Simulation summary

1. sulfur-doped c-BN (F-43m) (S on 6.25% of N sites, 5.3×10²¹ S atoms per cm³), periodically repeated neutral dopants, lattice constants fixed at the undoped r2SCAN values, no SOC: TASK on r2SCAN geometries (remark: not checked against measurements) Fermi level above the conduction band edge (undoped host with as many electrons in jellium) 1.211 eV